Simulation summary

We ran LC-ωPBE-D3(BJ)/SMD//B3LYP-D4 on the hydrolysis of the Si–C bond in Si(OH)3-CH2Si(OH)3 (a cluster model of SiC or SiCO) by water in aqueous solution (3 further explicit waters, in pure water, associative path) (remark: this method missed its lab check) and found that its largest free energy barrier at 25 °C measured from the reactants or any preceding minimum is 181.0 kJ/mol and its base-10 logarithm of the per-bond Eyring rate (s⁻¹) in neat water at 25 °C is -18.9.

When a polar Pca2_1 Hf0.5Zr0.5O2(001) slab between the (110) faces of two tungsten electrodes shorted together (8 cation planes thick, ordered alloy, bcc W strained to fit the film, abrupt single-domain model, polarization counted from cubic fluorite, polarized from bottom to top, with one added H atom between cation planes 3 and 4 from the bottom, one per 79 Å², neutral cell) is calculated with r²SCAN+rVV10 (remark: not checked against measurements), the formation energy of the added H, relative to H2 at 0 K, uncorrected is 1.10 eV, the Bader electron transfer from the defect to the bottom electrode atoms is 0.15, the number of electrons donated by the defect to the top electrode's own atoms (Bader analysis) is 0.08 and the Bader charge of the added H is 0.61 e.

When one Cl atom on free-standing graphene with a divacancy whose 4 rim atoms each carry one H is calculated with r²SCAN+rVV10 (remark: r2SCAN+rVV10 missed the one such barrier measured), the ETS for permeation (relative to the free atom) is 2.55 eV, the permeation transition-state energy relative to ½ Cl2 is 3.84 eV and the relative energy of the penetration transition state, pristine-sheet adatom reference is 3.43 eV.

We ran DFT (PBEsol) on the band of the bend of OH bonded to two Zn (mixed with the bend of OH bonded to Ga; the higher in wavenumber of 2 such; one mode per cell) at the reacting site before the step O-H* + O-SiH3* → (O)2SiH2* + H2 (earlier: SiH3(NiPr2) binds at O-H and loses NiPr2 as HNiPr2) on amorphous InGaZnO4 slab bearing 6.9 OH per square nanometer of surface (1.2 nm² cell) (remark: not checked against measurements; one small patch, and a learned potential made the glass) and found that its absolute IR intensity A per cell (E-field perpendicular to the surface) is 0.8 km/mol.

When an I atom (bonded to Hf, and to Ge of the surface; I-Hf 2.86 Å, I-surface Ge 2.92 Å; one of 2 alike) of intact adsorbed HfI4 on bare Ge(100), with buckled dimers (p(2×2)) (coverage 0.78 per nm²) is calculated with r²SCAN+rVV10, the z coordinate relative to the highest non-hydrogen atom of the slab without adsorbate is 2.0 Å.

When the gas-phase ligand exchange Hf(N(CH3)2)3Cp + AlH3 → HfH(N(CH3)2)2Cp + AlH2(N(CH3)2) is calculated with ωB97X-D3(BJ), the reacting Hf-N bond length in reactant 1 is 2.05 Å, the first-reactant Mayer bond order for the Hf–N bond that undergoes reaction is 1.04, the net charge on the Hf atom in reactant 1 by Hirshfeld partitioning is 0.63 e, the Al–H interatomic distance for the bond undergoing reaction in the second reactant is 1.59 Å, the Mayer bond order of the reacting Al-H bond in the second reactant is 0.95 and the aluminum partial charge in reactant 2 (Hirshfeld scheme) is 0.49 e.

When the reaction Rh(EtCp)(chd)* → Rh(chd)* + (EtCp)* on Rh(211) precovered with 1.1 (EtCp) per nm² (1.78 nm² cell, chd: 1,3-cyclohexadiene) is calculated with RPBE//rev-vdW-DF2 (remark: DFT didn't follow the whole path), the apparent activation energy relative to the gas-phase reactant is 0.21 eV.

We ran r2SCAN meta-GGA on an extra Ge atom in amorphous silicon oxycarbide with 9% C and no H (charge 0, mean over cells' lowest sites) (remark: the glass is a bond-switching model) and found that its QB(Ge) is 0.94 e and its total spin moment M_tot is 0.0 μB.

When the band of the Si-O stretch of O bonded to Hf and Si (mixed with the Si-O stretch of OH bonded to Si; antisymmetric Hf-O stretch of O bonded to Hf and Si; the lower in wavenumber of 2 such; one mode per cell) at the reacting site after the step O-H* + O-HfBr3* → (O)2HfBr2* + HBr (earlier: HfBr4 binds at O-H and loses Br as HBr) on amorphous SiO2 slab bearing 4.1 OH per square nanometer of surface (1.5 nm² cell) is calculated with DFT (PBEsol) (remark: not checked against measurements; one small patch, and a learned potential made the glass; the product may have lower forms), the absolute IR intensity A per cell (E-field perpendicular to the surface) is 1.6 km/mol.

When B interstitial migration in tetragonal Ta in P42/mnm, no. 136 (at the highest saddle for diffusion in three dimensions, B next to 5 Ta) is calculated with r2SCAN meta-GGA, the lower local-mode energy ħω_⊥ of boron transverse to the path (frozen host) is 66 meV and the higher vibrational energy ħω of B perpendicular to the migration path (host atoms fixed) is 81 meV.

We ran collision-limit rate theory on ωB97M-V//ωB97X-D3(BJ) on the gas-phase ligand exchange WH2Br3 + BH3 → WH3Br2 + BH2Br (remark: not checked against measurements; no saddle was found, and the real rate may be far lower; strong spin-orbit coupling is left out) and found that its upper bound on log₁₀(k∞/k_coll) at 100 °C is -2.9, its upper bound on log₁₀(k∞/k_coll) at 200 °C is -2.2, its upper bound on log₁₀(k∞/k_coll) at 300 °C is -1.7 and its upper bound on log₁₀(k∞/k_coll) at 400 °C is -1.4.

We ran HSE06 hybrid DFT on B at the C position next to Be at the Si position in 4H-SiC in P63mc, no. 186 (4H polytype, charge 0, spin 1/2, on the hexagonal site of Si and the quasi-cubic site of C, about Cs symmetry, nucleus: C with 1 Be at 1.82 Å and 3 Si at 1.86 to 1.88 Å, 3.19 Å from the atom with the most spin, mean of 2 alike) (remark: this charge is never the stable one; probably depends on the cell's size) and found that its ¹³C hyperfine A-tensor eigenvalue closest to zero is 1.73 MHz, its middle principal component of the carbon-13 HFC tensor (ordered by magnitude) is 2.03 MHz, its A(¹³C) principal value (largest in magnitude) is 27.5 MHz and its core-polarization correction to the ¹³C Fermi-contact hyperfine coupling is -9.88 MHz.

When gaseous GeMeEt (name: ethyl(methyl)germanium) is calculated with binary-encounter-Bethe (BEB) theory on G0W0 levels//ωB97X-D3(BJ) (remark: not checked against measurements), the k_ion (Maxwellian electrons, kBT = 2 eV) is 6.9e-16 m³/s, the k_ion (Maxwellian electrons, kBT = 3 eV) is 4.4e-15 m³/s, the k_ion (Maxwellian electrons, kBT = 5 eV) is 2.4e-14 m³/s and the k_ion (Maxwellian electrons, kBT = 10 eV) is 1.1e-13 m³/s.

We ran r2SCAN meta-GGA on an O atom (bonded to 1 In, 1 Ga and 1 Zn; 3.54 Å from the defect) at interstitial H (charge -1; as H on metal; nearest metals Ga at 1.6 Å, Zn at 2.2 Å, Zn at 2.6 Å, Ga at 3.1 Å and Ga at 3.2 Å) in In-Ga-Zn oxide (amorphous, 1:2:1 metal atomic ratio) (remark: such values missed their lab check; a learned potential made the glass; usually not the lowest form at this charge; includes a lasting rearrangement of the glass) and found that its ¹⁷O QCC (C_Q) is 6.04 MHz and its electric-field-gradient (EFG) asymmetry η is 0.32.

We ran r²SCAN-D4//ωB97X-D3(BJ) on the gas-phase ligand exchange Ti(CH3)2CpCl + Al(CH3)3 → Ti(CH3)3Cp + Al(CH3)2Cl (remark: not checked against measurements; the saddle lies below the separated products) and found that its 298 K activation enthalpy for the singlet channel measured from the separated-reactant asymptote is -28.0 kJ/mol.

When Al_4 on ML 1T-HfS2 (lowest form found, unreacted with the surface) is calculated with HSE06+D3(BJ)//r²SCAN+rVV10 (remark: the same calculation in r2SCAN+rVV10 missed its lab check; the program warned about an electronic state), the per-atom dissociation energy of the supported cluster into isolated adatoms is 0.08 eV.

We ran RPBE on rescaled r²SCAN geometries on interstitial O paired with F sitting off-centre in the Ru vacancy in cubic RuAl in Pm-3m, no. 221 (CsCl type structure, 108-site supercell, 5.41 Å apart, sharing no host neighbours, F beside 2 Al, O beside 2 Al and 1 Ru) (remark: not checked against measurements; may include binding to the vacancy beside F) and found that its binding energy (positive for attraction) is 0.006 eV.

We ran harmonic transition-state theory on RPBE//rev-vdW-DF2 on the reaction Ni(CO)4* → Ni(CO)3* + CO* on Al/Ni-terminated NiAl(110) precovered with 4.3 C2H5 per nm² (0.94 nm² cell) (remark: the layer rearranges into a higher form than its reference, and a lower one may exist; any barrier to entering the layer is left out; may be too fast, as any rise to the separated fragments isn't counted) and found that its log10 of the reactive sticking coefficient at 300 °C, neglecting site blocking by the layer is -21.6.

We ran r²SCAN+rVV10 on a Pca2_1 Hf0.5Zr0.5O2(111) ferroelectric capacitor with Ir(111) electrodes under short-circuit boundary conditions (6 cation planes thick, ordered alloy, fcc Ir strained to fit the film, abrupt single-domain model, polarization counted from cubic fluorite, with 1/2 O removed for each outermost cation at its top interface, polarized toward the top interface, at the interface that the polarization points toward) (remark: not checked against measurements) and found that its number of contacts per unit area between film Zr and electrode Ir atoms is 15.5 per nm², its minimum d(Zr–Ir) across the interface (film Zr, electrode Ir) is 2.69 Å and its ⟨d⟩ of Zr(film)–Ir(electrode) contacts is 3.07 Å.

When an N atom (in C6H17HfN2O; bonded to 2 C and Hf; accepting an H bond from O; one of 2 alike) of the adsorbed product of the step O-Hf(NEtMe)3* + H2O → O-Hf(NEtMe)2(OH)* + HNEtMe (earlier: Hf(NEtMe)4 binds at O-H and loses NEtMe as HNEtMe) on (0001) face of hexagonal-phase La2O3 after hydroxylation, with OH at an areal density of 10.0 nm⁻² (coverage 0.83 per nm²) is calculated with r²SCAN on r²SCAN+rVV10 geometries (remark: one of several forms of this termination; the surface is metastable, as it has a lower form; the product may have lower forms; a little less sure, as it converged slowly), the final-state Bader charge of N, including the core-hole charge is -1.21 e and the change in adsorbate Bader electron population from the ground state to the core-hole state (overestimates electron transfer) is 0.18.

When Ag substituting for Si at the coincidence interface of Si-terminated CoSi2(111) with β-Si3N4(0001) (substituting for Si 0.7 Å from the interface plane, one solute atom per 0.49 nm², matched at 4:1 surface cells, rotated by 0°, Si3N4 strained by -1.2% and -1.2%) is calculated with r2SCAN meta-GGA (remark: not checked against measurements; an idealized interface, with no sites tried inside the Si3N4; depends on the coverage, as the cell is narrow), the impurity segregation energy with respect to a substitutional lattice site in bulk CoSi2 (negative if bound) is -0.08 eV.

When an O atom (bonded to 1 Ga and 3 Zn; 3.33 Å from the defect) at an O vacancy with one H 4.2 Å away (charge -1; as H on metal; the missing O was bonded to 4 Zn; the metals nearest to the vacant site are Zn at 1.5 Å, Zn at 1.7 Å, In at 2.1 Å, Zn at 2.7 Å and Zn at 3.3 Å) in In-Ga-Zn oxide (amorphous, 1:1:4 metal atomic ratio) is calculated with r2SCAN meta-GGA (remark: such values missed their lab check; a learned potential made the glass; it may ionize in a larger cell; metals trap two of the electrons, and in HSE06 such forms are almost never as stable as charge +1), the ¹⁷O QCC (C_Q) is 2.85 MHz and the electric-field-gradient (EFG) asymmetry η is 0.52.

We ran DFT (PBEsol) on the band of the C-H stretch of CH3 bonded to N (the lower in wavenumber of 2 such; 2 modes per cell) at the reacting site before the step SiMe3* → SiMe2* + Me* (earlier: SiMe3(NMe2) dissociates at its bond to NMe2) on Ru(0001) (clean) (1.0 nm² cell) and found that its mean internuclear distance r of the bonds taking part in the stretch is 1.127 Å.

We ran DFT-LDA on a bilayer of GaSe-type Ga2SeTe (Te-Ga-Ga-Se from the bottom) on ZrSe2 midway between AbC AbbA and AbC BccB stacking (sites lettered from the bottom, anions in capitals, strained to a common lattice) (remark: not checked against measurements; rough, as the gap is nearly or fully closed) and found that its energy relative to AbC AbbA stacking is 30.72 meV per unit cell, its interlayer spacing d (between the facing atomic planes) is 3.195 Å and its Δφ (electrostatic potential in vacuum, above minus below) is 163.0 mV.